compound & space group & case & method & mean atomic volume [Å3/atom] \\
\hline
intermetallic Ti$_2$CuAl & Pmmm, no. 47 & (001)-plane biaxial strain: -1.5% & r2SCAN & 14.8 \\